Computed values

crystal, symmetry, case, functional, remark, result, lab value
LaPtGe2Al, I4mm, -, OFR2, -, E_f -0.8 eV atom⁻¹, -
CsLiCu2Br4, I222, -1% [100] uniaxial strain, MACE-MPA-0+D3(BJ) (machine-learned potential), -, energy difference ΔE with respect to the unstrained lattice 0.160 meV/atom; tension-positive uniaxial stress -0.166 GPa, -
Mo2WRu3Ni6, C2/m, -, PBEsol, -, E_f 0.0 eV atom⁻¹, -
Sn2Ge2Se3Te, Pm, +3% [010] uniaxial strain, r2SCAN+rVV10, -, mean atomic volume 27 Å3/atom, -
Fe2Ni2Al, R-3m, -, PET-OMat-S (machine-learned potential), -, bulk modulus K 172 GPa, -
zinc-blende cadmium telluride, F-43m, -0.8% [110] uniaxial strain, PBEsol+D3, -, lowest zone-center optical phonon frequency (negative if imaginary) 156.8 cm-1, -
Na2AgTlBr5Cl, P1, -, PET-OMat-S (machine-learned potential), -, Hill-averaged shear modulus GH 4.35 GPa; E_VRH 12.10 GPa; Γ-point frequency of the computational cell's topmost phonon branch 171.5 cm-1; mixing enthalpy with respect to R3 Na2AgTlCl6 and R3 Na2AgTlBr6 1.675 meV/atom; νH 0.393; polycrystalline longitudinal sound velocity 2.371 km s⁻¹, -
K2CdSnS4, I-4, at 2 GPa, PBEsol, -, theoretical VBM–CBM gap 1.8 eV, K2CdSnS4 (monoclinic) at ambient pressure: band gap 2.2 eV
B3 magnesium selenide, -, -, PET-OMAD-S (machine-learned potential), -, average lattice thermal conductivity at 300 K 11.63 W/(m K); lattice thermal conductivity (κxx + κyy + κzz)/3 at 300 K with one isotope per element 12.18 W/(m K), -
Mg2LaAs2, P-3m1, -, HSE06, doubtful: it includes the strain energy of another functional's geometry, E_f -1.1 eV atom⁻¹, -
SbSeCl, P2_1/m, -, rVV10, -, crystallographic density Dx 4.517 g/cc; average distance from each atom to its closest neighbor 2.815 Å; lattice parameter a 6.050 Å; b 4.072 Å; unit cell dimension c 7.048 Å; β angle of the conventional unit cell 90.28 deg, -
BaCaMgTe3, Cmcm, -1.5% biaxial strain parallel to (100), HSEsol, -, theoretical direct band gap 2.209 eV, -
Ta3NbAs4Se4, Pm, -, HSE06, -, mean atomic volume 19 Å3/atom, -
CdI2-type hafnium disulfide, -, +0.75% [11-20] uniaxial strain, MS1, -, theoretical VBM–CBM gap 1.3 eV, unstrained HfS2 (P-3m1): band gap 1.96 eV
TaWAl2, Pm, -, OFR2, -, E_f -0.2 eV atom⁻¹, -
NiAs-type titanium monosulfide, -, -1.2% [1-100] uniaxial strain, WC, -, "near-Fermi-level density of states (DOS, window half-width ≈ 0.2 eV) 0.613 states/eV per atom; mean Fermi speed 2.694 10⁵ m/s", -
MgZn2O3, I-4m2, -0.75% biaxial strain parallel to (110), PBEsol+D3, -, mean atomic volume 12 Å3/atom, -
NiAuCu2, R3m, -, AM05, -, magnetic moment 0.0 Bohr magnetons per atom, -
Sr2MgZn, R3m, -, PET-OMat-S (machine-learned potential), -, lowest zone-center optical phonon frequency (negative if imaginary) 68.69 cm-1, -
InSn, P4/mmm, at 3 GPa, MACE-MPA-0 (machine-learned potential), doubtful: it relaxed to a cell whose proportions differ from the given one's by over 8%, lowest zone-center optical phonon frequency (negative if imaginary) 43.10 cm-1, -
BaMg3La2, P4/mmm, -1.5% [110] uniaxial strain, HSE06, without LO-TO splitting, highest phonon wavenumber at q = 0 (without LO–TO splitting) 201 cm-1, -
Pt2CuZn, Pmm2, -, SevenNet-0 (machine-learned potential), -, E_f -0.3 eV atom⁻¹, -
WMoS4, P-6m2, +1.5% biaxial strain in the (0001) plane, r2SCAN+D3(BJ), -, lattice parameter a 3.216 Å; unit cell dimension c 12.29 Å; crystallographic density Dx 6.153 g/cc; average distance from each atom to its closest neighbor 2.414 Å; shortest bond length from S to its first coordination sphere 2.412 Å; maximum first-shell S–neighbour separation r_max 2.416 Å, -
Ag2CuSn, Imm2, -, PBEsol, -, lowest zone-center optical phonon frequency (negative if imaginary) 88.65 cm-1; basal-plane resistivity due to electron-phonon scattering at 300 K 8.208 μΩ cm; 300 K lattice-scattering resistivity along c 13.87 μΩ cm; electron-phonon interaction constant lambda 0.332; electronic mean free path ℓ at 300 K 13.31 nm, -
KBrCl2, R-3m, "+3% shear, axes [1-100] and [0001]", PBEsol0, -, theoretical direct band gap 4.843 eV; energy difference ΔE with respect to the unstrained lattice 0.043 meV/atom; σ_shear 0.012 GPa, -
Hf4W, I4/m, -, PBEsol, -, elastic stiffness c33 222.4 GPa; elastic stiffness c44 61.12 GPa; νH 0.311; polycrystalline longitudinal sound velocity 3.570 km s⁻¹; transverse wave speed cT in a polycrystalline solid 1.869 km s⁻¹; Debye temperature from elastic wave velocities 228.5 K, -
Na2TaBiO6, R3, at 2 GPa, PBEsol, without LO-TO splitting, highest phonon wavenumber at q = 0 (without LO–TO splitting) 816 cm-1, -
FePtNi2N, P4/mmm, -, M06-SX, not the ground state, maximum local spin moment 3.621 μB, -
MoInOCl4, C2, -, LDA, doubtful, maximum local spin moment 0.000 μB, -
LaYAgAl, P4mm, -, PET-MAD-S 1.6 (machine-learned potential), -, lowest zone-center optical phonon frequency (negative if imaginary) 79.37 cm-1, -
GeSi4C, Cm, -, PET-OMAD-S (machine-learned potential), -, E_f 0.2 eV atom⁻¹, -
WTaNbRu3, P4mm, -, vdW-DF-C09, -, "near-Fermi-level density of states (DOS, window half-width ≈ 0.2 eV) 0.860 states/eV per atom", -